Calculated properties

We ran r2SCAN ΔSCF on r2SCAN+rVV10 geometries on a Si atom (in a molecule with no bond to the surface; bonded to N and 3 C) of intact adsorbed SiMe3(NEt2) on Ru(0001) with one fcc-bound H atom per top-layer Ru atom (adsorbed at an areal density of 0.99/nm²) (remark: not checked against measurements; at best metastable, as a reacted form is lower) and found that its initial-state part of the Si 2p3/2 shift (relative to Si bonded to N and 3 C in gaseous SiMe3(NEt2), after adding the adsorbate-free surface's work function) is 0.55 eV.